Simulation summary

- amorphous Ga-Zn oxide (Ga:Zn = 1:2), O atom (bonded to 1 Ga and 2 Zn; 3.95 Å from the defect) at interstitial H (charge +1; as a hydroxyl; nearest metals Zn at 2.2 Å, Ga at 2.5 Å, Zn at 2.5 Å, Zn at 2.9 Å and Ga at 3.0 Å): HSE06 on r²SCAN geometries (remark: such values missed their lab check; a learned potential made the glass) electric quadrupole coupling constant C_Q of the O-17 nucleus 5.71 MHz